DFT-r2SCAN run on tetragonal SrNi₂P₂ (P4/nmm) finished: n(Ni 3d) per atom summed over filled states = 8.9, centre of gravity of the occupied Ni 3d states with respect to the Fermi energy = -2.22 eV, n(P 3p) per atom summed over filled states = 4.0, centre of gravity of the occupied P 3p states with respect to the Fermi energy = -4.03 eV
DFT-r2SCAN run on Sr4Ru3O10 (Cmce) finished: μ_0M = 0.32 T, Fermi-level spin polarization = -100 %
r2SCAN+U run on tetragonal Fe₂TeO₆ (P4₂/mnm) finished: shear modulus of elasticity = 101 GPa, elastic modulus (E) = 260 GPa, negative ratio of transverse to axial strain = 0.29, calculated density = 5.72 g/cm³, hydrostatic bulk modulus = 200 GPa, universal elastic anisotropy index = 1.1
DFT-r2SCAN run on monoclinic Ca₂Ni₂In (C2/c) finished: volume per atom = 20.9 Å³ per atom
DFT-r2SCAN run on monoclinic Y₄CuAl (C2/c) finished: magnetic moment = 0.23 μ_B/atom
DFT-r2SCAN run on Zr2B (Cmcm) finished: ε″ (interband, 0.5 eV) = 66, ε″ (interband, 0.75 eV) = 53, ε″ (interband, 1 eV) = 43, ε″ (interband, 1.25 eV) = 31, ε″ (interband, 1.5 eV) = 23, ε″ (interband, 2 eV) = 15
DFT-r2SCAN run on tetragonal Ni₁₂CuGe₃ (P4/mmm) finished: average Bader volume of Ni = 10.7 Å³, average Bader volume of Cu = 10.6 Å³, average Bader volume of Ge = 12.3 Å³
r2SCAN+rVV10 run on monoclinic Cs₂BaThS₄ (P2/m) finished: second-order elastic constant C11 = 68.1 GPa, second-order elastic constant C12 = 21.8 GPa, second-order elastic constant C13 = 22.9 GPa, second-order elastic constant C22 = 70.8 GPa, second-order elastic constant C23 = 23.8 GPa, second-order elastic constant C33 = 62.0 GPa
r2SCAN+rVV10 run on rhombohedral Rb₃Sc₃US₈ (R3̄m) finished: NN Sc–S separation = 2.61 Å, NN U–S separation = 2.70 Å, NN Rb–S separation = 3.29 Å
DFT-r2SCAN run on TbRhSb (Pnma) finished: DOS at E_F with SOC = 0.48 per eV per atom
r2SCAN+rVV10 run on rhombohedral BiAsSe₃ (R3m) finished: second-order elastic constant C11 = 87.6 GPa, second-order elastic constant C12 = 35.1 GPa, second-order elastic constant C13 = 20.1 GPa, second-order elastic constant C33 = 38.7 GPa, second-order elastic constant C44 = 18.0 GPa, second-order elastic constant C14 = -6.9 GPa
DFT-r2SCAN run on La2Pd2Zn15 (R-3m) finished: shortest Zn–Zn bond length = 2.55 Å, NN Pd–Zn separation = 2.72 Å, NN La–Pd separation = 3.03 Å
r2SCAN+U+rVV10 run on KNaCo2Cl6 (C2/c) finished: V_zz(K) = 1.33 ×10²¹ V/m², (V_xx − V_yy)/V_zz at the K site = 0.46, magnitude of the K quadrupole coupling constant = 1.94 MHz, highest K NQR frequency = 1.00 MHz, V_zz(Na) = -1.08 ×10²¹ V/m², (V_xx − V_yy)/V_zz at the Na site = 0.20
DFT-r2SCAN run on cubic Ti₃PtN (Pm3̄m) finished: DOS at E_F = 0.45 per eV per atom
r2SCAN+rVV10 run on RbGa2Bi2 (I4/mmm) finished: ε″ (interband, 3 eV) = 9.5, ε″ (interband, 5 eV) = 9.0
DFT-r2SCAN run on IrZnIn (Pmmm) finished: NN Ir–Zn separation = 2.58 Å, NN Ir–In separation = 2.72 Å
DFT-r2SCAN run on monoclinic AuRh₂Te₄ (C2/m) finished: NN Rh–Te separation = 2.66 Å, NN Au–Rh separation = 2.88 Å
DFT-r2SCAN run on tetragonal Pt₃Si (I4/mcm) finished: NN Pt–Si separation = 2.41 Å
r2SCAN+rVV10 run on tetragonal Tl₂CuSbS₄ (I4̄) finished: theoretical band gap = 0.90 eV
DFT-r2SCAN run on tetragonal Sr₂NiPt₃Ga₄ (P4̄m2) finished: unscreened plasma energy of the conduction electrons = 4.41 eV, lowest principal unscreened plasma frequency = 3.11 eV, energy of the lowest-lying plasmon = 13.00 eV, localised surface plasmon Q factor (−ε_1/ε_2) for 633 nm light = 0.66, solar-weighted absorptance of an optically thick sample = 33 %, VLT (10 nm film) = 32 %
DFT-r2SCAN run on tetragonal Fe₂MnSn (I4mm) finished: mean interband ε″ (800–2500 nm) = 38
DFT-r2SCAN run on tetragonal Ba₂InGa₃Ge₄ (P4̄m2) finished: average Bader volume of Ba = 26.6 Å³, average Bader volume of In = 24.0 Å³, average Bader volume of Ga = 20.1 Å³, average Bader volume of Ge = 25.7 Å³
r2SCAN+U+rVV10 run on triclinic RbTlFeCl₄ (P1̄) finished: V_zz(Fe) = 18.6 ×10²¹ V/m², (V_xx − V_yy)/V_zz at the Fe site = 0.12
DFT-r2SCAN run on BaIrCu2 (R-3m) finished: DOS at E_F with SOC = 0.53 per eV per atom